Calculated properties

1. Si(111) with H termination away from the reaction site, reaction Cl* + H* → HCl(g) (recombinative desorption) at two neighbouring top atoms (Ge-Cl and Ge-H), 1.15 nm² cell: r2SCAN+rVV10 (remark: this method missed its lab check on barriers; a state with two lone dangling bonds may have a lower, spin-polarized form; the saddle may be that of another motion) activation energy 2.22 eV, reverse activation barrier measured from the adsorbed final state 0.03 eV, max(Ej − Ei) over all states i and later states j of the reaction path, including the desorbed state 2.48 eV
2. bare Mo(110), reaction PhCOOH → C7H5O2* + H* (by C-H scission; PhCOOH = benzoic acid), 1.12 nm² cell: optB88-vdW//r2SCAN+rVV10 (remark: r2SCAN+rVV10 missed its lab check on barriers) activation energy from the adsorbed state 1.02 eV, ΔE‡ relative to the separated reactants -2.50 eV
3. bare ruthenium(0001), reaction HfCp(NMe2)3 → Hf(C5H5)(NMe2)2* + NMe2* (HfCp(NMe2)3 = (cyclopentadienyl)tris(dimethylamido)hafnium), 1.01 nm² cell: rev-vdW-DF2//r2SCAN+rVV10 (remark: r2SCAN+rVV10 missed its lab check on barriers; crowded by its periodic images) activation energy from the adsorbed state 0.94 eV, ΔE‡ relative to the separated reactants -1.78 eV
4. α-cristobalite SiO₂(101) with 4.9 Q3 silanols (single Si-OH) per nm², reaction O-MoCl4* + GeH4 → O-MoHCl3* + GeH3Cl (ligand swap with a co-reactant; following O-H* + MoCl5 → O-MoCl4* + HCl; the grafted Mo is bonded to one O of the surface), 1.63 nm² cell: r2SCAN+rVV10 (remark: not checked against measurements) activation barrier relative to the adsorbed state 0.75 eV, ΔETS with reactants at infinite separation as reference 0.58 eV, reverse activation barrier measured from the adsorbed final state 0.80 eV, max(Ej − Ei) over all states i and later states j of the reaction path, including the desorbed state 0.75 eV